Computed values

transition-state theory on optB88-vdW//r²SCAN+rVV10 run on bare Ru(0001), reaction Ru(EtCp)2 → C14H17Ru* + H* (by C-H scission; Ru(EtCp)2 = bis(ethylcyclopentadienyl)ruthenium) at a full inhibitor layer of 1-hexyne (bound by BuCCH → C6H9* + ½ H2; 6.3 per nm²), 1.57 nm² cell, gas at 10 Pa (remark: not checked against measurements; a surface atom is drawn up, over an unknown barrier; from a constrained structure, not a true saddle; the final products' energy is unknown; with estimated vibrations) finished: log10 of the net rate per site in s⁻¹ at 150 °C, for this reaction in the absence of competing ones = -53.5, log10 of the net rate per site in s⁻¹ at 250 °C, for this reaction in the absence of competing ones = -43.6, log10 of the net rate per site in s⁻¹ at 350 °C, for this reaction in the absence of competing ones = -36.8
r²SCAN + T-matrix and Boltzmann transport run on monoclinic HfO2 (P21/c), P on Hf's site, charge +1, P relaxed off the site, no free-carrier scattering, 1e20 defects/cm³, 300 K, relaxation-time approximation (remark: this method missed its lab check on dopants that give free carriers; the defect's scattering is probably a little low; the host's anharmonic force constants fit less well than usual) finished: phonon frequency at 50% thermal conductivity accumulation = 2.1 THz, phonon MFP Λ at κ_cum/κL = 50% = 25 nm